InGa6As5Sb2 in Imm2, No. 44, (001) plane strained biaxially by +1% | HSE06 | calculated band gap: 0.5 eV
Mg3ZnSe3Te in Cm, No. 8 | HSE06 | V/N: 27 Å^3/atom
InGa5Sb5As in P3m1, No. 156 | B3LYP | calculated minimum vertical band gap: 0.489 eV
tungsten(III) fluoride (WF3) in C2/m, No. 12, (001) plane strained biaxially by +1.6% | optB88-vdW | calculated minimum vertical band gap: 0.585 eV
PdGeS4 in P2/m, No. 10, under an applied pressure of 2 GPa | B1WC | calculated band gap: 0.8 eV
cubic zinc telluride, under an applied pressure of 6 GPa | r2SCAN (remark: doubtful) | average κ_L at 300 K: 21.34 W m⁻¹ K⁻¹ | mean κ_lat of the monoisotopic crystal at T = 300 K: 23.02 W m⁻¹ K⁻¹ [experimental value: ZnTe (F-43m) at ambient pressure: thermal conductivity = 0.18 W/(cm K) (300 K, lattice part)]
2H-zinc monosulfide, -4.5% [1-100] uniaxial strain, lateral dimensions fixed | HSE06 | calculated minimum vertical band gap: 3.476 eV [experimental value: unstrained ZnS (2H, P63mc): band gap = 3.91 eV (2 K, gap at Gamma)]
InPO4 in C2221 | LDA | calculated band gap: 3.1 eV [experimental value: InPO4 (Cmcm): band gap = 3.8 eV]
Mg3ZnS2SeTe in Pm, No. 6 | vdW-DF3-opt1 | direction-averaged hole mass m_h (harmonic mean): 0.384 m_e | ΔH_mix relative to Zn4S2SeTe (Pm) and Mg4S2SeTe (Pm): -18.69 meV/atom
GeBiTe3 in R-3, No. 148 | r2SCAN+D3(BJ) | frequency of the lowest Γ-point optical mode (negative values denote imaginary frequencies): 30.19 cm^-1
LiClF6 in R-3, No. 148 | HSE06 (remark: doubtful: it relaxed to a cell whose proportions differ from the given one's by over 8%) | V/N: 15 Å^3/atom
Li2PdH6 in Fm-3m, No. 225 | MS1 | heat of formation: -0.3 eV per atom